[r²SCAN+rVV10//rev-vdW-DF2] CH₃CH(CH₃)CH(CH₃)CH₃(ads) → CH₃CH(CH₃)C(CH₃)CH₃(ads) + H(ads) on the Ru(0001) surface (remark: the same calculation in rev-vdW-DF2 missed its lab check): activation barrier from the adsorbed reactant = 0.79 eV, energy of the transition state relative to the gas-phase reactant = -0.11 eV
[optB88-vdW//rev-vdW-DF2] cyclo[C(CH₃)CH₂CH₂CH₂CH₂]* + * → cyclo[C(CH₃)CH₂CH₂CH₂CH]* + H* over Ir(111) (remark: the same calculation in rev-vdW-DF2 missed its lab check): activation barrier from the adsorbed reactant = 0.44 eV
[RPBE//rev-vdW-DF2] reaction Mo(Cp)* → Mo(cyclo[CCHCHCHCH])* + H* on Mo(110) (remark: the barrier may be too low, as DFT didn't follow the whole path): activation barrier from the adsorbed reactant = 0.72 eV
[r²SCAN+rVV10//rev-vdW-DF2] conversion of adsorbed MoO₂(NH₃) to adsorbed MoO(NH₂)(OH) on Mo/N-terminated β-Mo₂N(001) (remark: the same calculation in rev-vdW-DF2 missed its lab check): activation barrier from the adsorbed reactant = 1.20 eV
[optB88-vdW//rev-vdW-DF2] CHCCHCO* → CHCCH* + CO* on Rh(111) (remark: the same calculation in rev-vdW-DF2 missed its lab check): activation barrier from the adsorbed reactant = 0.70 eV, energy of the transition state relative to the gas-phase reactant = -3.20 eV
[r²SCAN+rVV10//rev-vdW-DF2] elementary step SiH₃Br* + * → SiH₂Br* + H* on C54-TiSi₂(111) with Si termination (remark: the same calculation in rev-vdW-DF2 missed its lab check; a pose with a barely broken bond is lower; the saddle is mainly another motion than the bond's breaking): activation barrier from the adsorbed reactant = 0.05 eV
[rev-vdW-DF2] MoF₃* dissociation to MoF₂* + F* over the hexagonal MoSi₂(101̄1) surface with Si termination (remark: this method missed its lab check; the surface itself rearranges; a bond is so stretched that an adsorbate may be little more than its pieces; the saddle has no imaginary mode on a rigid slab; the barrier may be too low, as DFT didn't follow the whole path; the barrier may be far too high, as the path may not begin at the reactant's lowest pose; the path may not begin at the reactant's pose): activation barrier from the adsorbed reactant = 0.78 eV